Computed values

Compound; Symmetry; Case; Functional; Remark; Result
aqueous ScF2(H2O)-NHSc(OH)2(H2O) + F⁻ reaction (Sc–N cleavage, ScN cluster model); -; explicit solvation by 3 further H2O, 1 mol dm⁻³ etchant, mechanism in which the metal first coordinates the new ligand; PBE0-D3(BJ)/SMD//B3LYP-D4; "this method missed its lab check; the change with temperature is unreliable; the metal has fewer neighbors than in many solids, so may react far more easily than its film; the metal may hold too few waters; ωB97M-V's barriers on metals are below measured ones; forms with a further bridge, which can be much lower, were left out"; base-10 logarithm of the per-bond Eyring rate in s⁻¹ at 80 °C and an etchant concentration of 1 mol L⁻¹ 5.2
O vacancy near the SiO2/strained-Si0.5Ge0.5(001) interface, strain set by Si; -; 0.9 Å into the Si0.5Ge0.5 from interface 1, total charge 0, reaction: Si-Si + H2O → Si-OH + H-Si; HSE06 + transition-state theory with a kT/h prefactor; "one path at one site in one model; the bonds that change differ from those named; not checked against measurements"; "log10 of the ZPE-corrected reverse rate constant in s⁻¹ at 125 °C -6.0; log10 of the ZPE-corrected reverse rate constant in s⁻¹ at 400 °C 2.0"
amorphous SiO2 with 4.1 OH per nm²; -; band of the C-H stretch of CH bonded to two C and Hf (5 modes per cell) at the reacting site after the step O-H* + (O)2Hf(C5H5)(NMe2)* → (O)3Hf(C5H5)* + HNMe2 (earlier: HfCp(NMe2)3 binds at O-H and loses NMe2 as HNMe2, then the grafted group loses NMe2 as HNMe2 to another O-H), 1.5 nm² cell; rev-vdW-DF2; "not checked against measurements; one small patch, and a learned potential made the glass; the product may have lower forms"; IR intensity per cell with the field normal to the surface 0.2 km/mol
ZrO2, tetragonal, S.G. P42/nmc, cation sites 3.12% La and 3.12% V; -; stress-free, Zr30LaVO64 SQS supercell, one configuration; DFT-r2SCAN; the same calculation in r2SCAN+rVV10 missed its lab check; "one third of the trace of the static dielectric tensor at fixed strain 47.2; minimum principal value of the static relative permittivity tensor at fixed strain 20.4; intermediate principal value of the clamped static dielectric tensor 59.1; highest principal static k value at fixed strain 62.0"
Cr monomer on Ru(0001); -; -; transition-state theory on PBEsol with r2SCAN+rVV10's prefactor; "the same calculation in r2SCAN+rVV10 missed its lab check on barriers; the saddle is unconfirmed; functionals disagree on its spin"; "per-path rate constant for hopping in the lowest-barrier direction at 25 °C 93000 s⁻¹; per-path rate constant for hopping in the lowest-barrier direction at 100 °C 2.9e+06 s⁻¹; per-path rate constant for hopping in the lowest-barrier direction at 250 °C 1.5e+08 s⁻¹; per-path rate constant for hopping in the lowest-barrier direction at 400 °C 1.3e+09 s⁻¹"
theta-Al2O3; C2/m; N on O's site next to Si on Al's site, in its lowest form at each charge; DFT-HSE06; "the supercell may bias an open shell's anisotropy; not checked against measurements"; "slope of defect formation energy vs. (001) biaxial tensile strain, charge state +1, Fermi level at VBM -61 meV/%; formation energy strain slope, uniaxial tension ∥ [100], q = +1, EF − E_VBM = 0 -29 meV/%"
La-doped ZnO (P63mc, 1.39% of Zn sites substituted, 5.9×10²⁰ cm⁻³); -; neutral dopants on a regular lattice, r2SCAN cell of the dopant-free crystal, SOC off; DFT-r2SCAN; the same calculation in HSE06 missed its lab check; "calculated ΔEg (undoped host, same electron density, jellium background) -0.012 eV; optical band gap widening (undoped host, same electron concentration, jellium background) 0.947 eV; electron optical mass in the jellium-doped pure host at equal carrier density 0.395 m_0; intraband plasma frequency of the pure host at equal electron doping with a homogeneous neutralizing background 1.43 eV"
amorphous InGaZnO_x (In/Ga/Zn molar ratio 5/1/6); -; "O atom (bonded to 1 In and 3 Zn; 3.10 Å from the defect) at interstitial H (charge -1; as H on metal; nearest metals Zn at 1.6 Å, In at 2.0 Å, Zn at 2.4 Å, Zn at 2.6 Å and Zn at 3.2 Å)"; LAK on r2SCAN geometries; "such values missed their lab check; a learned potential made the glass; usually not the lowest form at this charge; includes a lasting rearrangement of the glass"; electric quadrupole coupling constant C_Q of the O-17 nucleus -4.29 MHz
(2×1)-reconstructed Si(100) carrying one Cl on every dimer atom; -; "etch step (*Ge)(*Si)(*SiCl)SiCl + Cl(g) → (*Si)(*SiCl)SiCl2 + *Ge• (Cl• breaking the Si-Ge back bond, from the Si side; Ge in place of one of the site's Si neighbours), 1.18 nm² surface cell"; RPBE//r2SCAN+rVV10; "r2SCAN+rVV10 missed its lab check on barriers; its electronic state is in doubt; other bonds change too; semilocal DFT tends to lower or remove radicals' barriers; the etchant has already bound at the start; the path was followed in a higher electronic state; the saddle covers only part of the step; the saddle may be that of another motion"; reverse barrier 1.03 eV
a-GaZnO (Ga:Zn = 1:5); -; "Zn atom (bonded to 4 O; 3.77 Å from the defect) at an O vacancy holding one H (charge +1; as H on metal; the missing O was bonded to 5 Zn; nearest metals Zn at 2.1 Å, Zn at 2.1 Å, Zn at 2.4 Å, Zn at 2.4 Å and Zn at 2.8 Å)"; HSE06 on r2SCAN geometries; "such values missed their lab check; a learned potential made the glass"; ⁶⁷Zn quadrupolar coupling constant C_Q -20.2 MHz
fluorinated wurtzite ZnO(10-10) with 11.9 F/nm²; -; ligand transfer F* + CH3COOH → CH3COO* + HF, which hands CH3COO to a top Zn atom (originally bonded to 4 F and 1 O), 1.34 nm² surface cell; RPBE//r2SCAN+rVV10; "not checked against measurements; the surface is metastable, as it has a lower form"; "adsorption energy before reaction (negative if bound) 0.04 eV; E_rxn, isolated reactants to isolated products 0.43 eV; E(adsorbed products) − E(separated reactants) 0.40 eV; E_des of the gaseous product 0.03 eV; net reaction energy including product desorption, relative to the separated reactants, for the lowest-energy surface form found 0.42 eV"
amorphous Ga-Zn oxide (Ga:Zn = 1:2); -; "Zn atom (with a share of the trapped electrons; neighbours O at 1.93, 1.98 and 2.08 Å; nearest metal Zn at 2.43 Å; 1.8 Å from the defect) at an O vacancy (charge 0; the missing O was bonded to 1 Ga and 3 Zn; nearest metals Zn at 1.4 Å, Zn at 1.8 Å, Zn at 1.8 Å, Ga at 3.2 Å and Zn at 3.2 Å)"; LAK ΔSCF on r2SCAN geometries; "not checked against measurements; a learned potential made the glass; includes a lasting rearrangement of the glass"; XPS chemical shift ΔEb of the Zn 2p level relative to its mean in the defect-free film -0.09 eV